Calculated properties

When ordered In0.5Sc0.5N (P-6m2, #187) is calculated with DFT (LDA) (remark: doubtful: it includes the strain energy of another functional's geometry), the ΔE relative to the P-3m1 ordered structure (50% unlike pairs) is 37.47 meV per atom.